Simulation summary

DFT-LDA predicts that niobium on the indium site in Ni3Sn-type Ti3In (1 out of 6) has a N(E) within ~0.4 eV of E_F of 1.327 states/eV per atom.
HSE06 hybrid DFT gives the (100) surface of In2GaPSb2 (No. 119) (slab thickness = 10.9 Å) an ionization energy of 4.88 eV.
HSE06 hybrid DFT gives the (100) surface of Sr6MgAg (No. 139) (slab thickness = 14.3 Å) a N(E) within ~0.2 eV of E_F of 1.002 states/eV per atom.
HISS gives the (11-20) surface of YSc2Pd4Zn (No. 166) (slab thickness = 9.1 Å) a work function Φ of 3.54 eV.
r2SCAN meta-GGA gives chlorine on the sulfur site (site 5 of 8) in ordered Hg0.25Zn0.75S (No. 6) (1 out of 16) an a of 6.775 Å, a b of 3.888 Å, a unit cell dimension c of 12.96 Å, a ⟨d_NN⟩ (dopant site, 4-fold coordination) of 2.587 Å and a change in average atomic volume of 1.372 %.
r2SCANh gives a neutral Zn-on-Cd antisite (site 2 of 2) in CdZnS2 (Pmm2) (24-atom cell) a calculated largest eigenvalue gap in the neighborhood of the Fermi level of 2.531 eV and a calculated occupied-unoccupied gap of 2.531 eV.
PET-OMat-S (machine-learned potential) gives a neutral scandium vacancy defect (14-fold site) in Sc4Cu2GaAl (No. 166) (32 atoms per supercell, pure elements as reference) an E_f of 2.04 eV.
r2SCAN meta-GGA predicts that Ti6Si2CN2 (No. 5) (remark: doubtful: the cell and its end members may not have kept one structure) has a ΔE_mix vs. C2/m Ti6C3N2 and C2/m Ti6Si3N2 of 221.4 meV/atom.
r2SCAN meta-GGA predicts that magnesium on the copper site in TlCuHfSe3 (No. 63) (1 out of 6) has a ΔE_sub of -0.66 eV.
r2SCAN meta-GGA predicts that NaLuRhSb (No. 44) has a cell volume per atom of 18.9 Å3/atom.
HSE06 hybrid DFT predicts that Hf2Ir (No. 139) (remark: doubtful: it includes the strain energy of another functional's geometry) has a ΔH_f of -0.78 eV per atom.
HSE06 hybrid DFT gives La2AsSe (No. 123) a N(E) within ~0.2 eV of E_F of 0.312 states/eV per atom and an average band velocity magnitude at E_F of 8.163 10⁵ m/s.
r2SCAN meta-GGA gives the (010) surface of BaN3Cl (P21/m) (6.7 Å film) a CBM depth below vacuum of 1.10 eV.
r2SCAN+rVV10 gives Rb2MnHgCl6 (R-3) (remark: not the ground state) a largest atomic spin magnetic moment of 4.546 Bohr magnetons.
HSE06 hybrid DFT gives In2Ga5GeP2Sb6 (No. 1) (distant pair) a N(E) within ~0.4 eV of E_F of 0.122 states/eV per atom.
DFT (PBEsol) predicts that the (010) surface of HfZr2N (No. 71) (slab thickness = 6.6 Å) has a work function Φ of 3.53 eV.
HSE06 hybrid DFT gives the (010) surface of Mg6S5Se (No. 12) (slab thickness = 11.1 Å) a calculated minimum vertical band gap of 2.681 eV.
MACE-MPA-0 (machine-learned potential) predicts that Cu2SiSe3 (No. 36) has a lowest optical phonon frequency at Γ (imaginary shown as negative) of 47.47 cm-1.
HSE06 hybrid DFT gives a neutral nickel-on-iridium antisite defect in MgNi2IrO6 (No. 146) (40 atoms per supercell, pure elements as reference) (remark: doubtful: it includes the strain energy of another functional's geometry) an E_f of 1.07 eV.
HSE06 hybrid DFT gives a neutral titanium vacancy defect (site 1 of 2) in Ti2AlN (No. 160) (cell size N_atoms = 28) a N(E) within ~0.4 eV of E_F of 0.328 states/eV per atom.
DFT-LDA gives NaMgIrH6 (No. 216) a calculated largest eigenvalue gap in the neighborhood of the Fermi level of 3.116 eV and a calculated occupied-unoccupied gap of 3.116 eV.
HSE06 hybrid DFT gives the (11-20) surface of LaScP2 (R-3m) (11.9 Å film) a calculated E_g of 0.00 eV.
r2SCAN meta-GGA gives a neutral fluorine vacancy defect (site 1 of 2) in AgCu2BiF8 (No. 82) (cell size N_atoms = 24) a mean outward displacement of first-shell atoms from the defect site of 0.045 Å and a maximum displacement of a host atom from its unrelaxed position of 1.065 Å.
r2SCAN meta-GGA predicts that P substituting for Si (site 6 of 8) in SnGeSi4 (P3m1) (4.17% P) has an a of 4.014 Å, a unit cell dimension c of 19.56 Å, a ⟨d_NN⟩ (dopant site, 4-fold coordination) of 2.488 Å and a change in average atomic volume of -0.163 %.
SCAN+rVV10 gives a neutral sulfur self-interstitial in Ba4Bi2S (No. 12) (28 atoms per supercell, pure elements as reference) (remark: doubtful: it includes the strain energy of another functional's geometry) an E_f of -2.14 eV.
PET-OMat-S (machine-learned potential) gives the (001) surface of Ti5Ru6Al (Immm) (6.4 Å film) a surface energy of 2.65 J m⁻².
r2SCAN meta-GGA gives the (010) surface of La2NiTiO6 (P21/c) (8.3 Å film) a magnetic moment of 0.20 μ_B/atom.
HISS gives the (001) surface of TlNiO3 (Pnma) (5.2 Å film) a magnetic moment of 0.20 μ_B/atom.
HSE06 hybrid DFT predicts that CaMoO4 (No. 141) has an a of 7.377 Å and a unit cell dimension c of 6.620 Å.
HISS gives Mg2Zn3S5 (I-4m2) a calculated minimum vertical band gap of 4.195 eV.
r2SCAN meta-GGA gives Li6P2Te3Se5 (No. 1) a ⟨ε_∞⟩ of 5.192 and a n_avg (long-wavelength limit, mean over directions) of 2.279.
DFT (PBEsol) gives InAsS (No. 11) an a of 3.946 Å, a b of 3.835 Å and a unit cell dimension c of 8.417 Å.